Computed values

the reaction Rh(cod)(Cp)* → Rh(cyclo[CCHCHCHCH])(cod)* + H* on Rh(111) precovered with 1.3 (Cp) per nm² (1.57 nm² cell, cod: 1,5-cyclooctadiene) was studied in optB88-vdW//rev-vdW-DF2 (remark: the same calculation in rev-vdW-DF2 missed its lab check on clean surfaces' barriers), where its E$_{a}$ from the adsorbed reactant equals 0.21 eV and its ΔE$_{TS}$ relative to the clean surface (gas-phase reference for both) equals 0.05 eV. Within rev-vdW-DF2, the dissociation of adsorbed CCCCC into adsorbed CCC and C2 on the Si-terminated NiSi$_{2}$(111) surface (remark: this method missed its lab check; the surface itself rearranges) is found to have an E$_{a}$ from the adsorbed reactant of 1.07 eV. the elementary step CH$_{3}$NC* + * → CH$_{2}$NC* + H* on Mo(110) was studied in RPBE//rev-vdW-DF2, where its E$_{a}$ from the adsorbed reactant equals 1.06 eV. the reaction PH2* → PH* + H* on Ir(111) was studied in rev-vdW-DF2 (remark: this method missed its lab check), where its E$_{a}$ from the adsorbed reactant equals 0.25 eV. Within RPBE//rev-vdW-DF2, the process Mo(NH$_{2}$)I(a) → Mo(HI)(NH)(a) on a β-Mo$_{2}$N(001) slab terminated by Mo/N (remark: the program warned about an electronic state; a lower path, on which other bonds change too, may exist; the barrier may be too low, as DFT didn't follow the whole path) is found to have an E$_{a}$ from the adsorbed reactant of 3.22 eV. Within rev-vdW-DF2, the decomposition of adsorbed Cu(acac)2 to adsorbed Cu(acac) and adsorbed acetylacetonate on Cu(111) (acac: acetylacetonate) (remark: this method missed its lab check) is found to have an E$_{a}$ from the adsorbed reactant of 0.10 eV and an apparent activation energy relative to the gas-phase reactant of -1.44 eV. Within optB88-vdW//rev-vdW-DF2, the reaction H2* → 2 H* on Ru(0001) precovered with 11.8 O per nm² (1.02 nm² cell) (remark: the same calculation in rev-vdW-DF2 missed its lab check on clean surfaces' barriers; a stray imaginary mode, so a lower structure may lie near) is found to have an E$_{a}$ from the adsorbed reactant of 0.40 eV. Within rev-vdW-DF2, the elementary step CH$_{3}$C(CH)CH$_{3}$* + * → CH$_{3}$C(C)CH$_{3}$* + H* on Ni(111) (remark: this method missed its lab check) is found to have an E$_{a}$ from the adsorbed reactant of 0.27 eV.